DFT results

Ta2MoWSi2C6 [Cm] / LDA+SOC / N(E) within ~0.4 eV of EF 0.442 states/eV per atom
Al₃SiCP₂N [No. 6] / HSE06 (remark: doubtful: it includes the strain energy of another functional's geometry) / heat of formation -0.58 eV per atom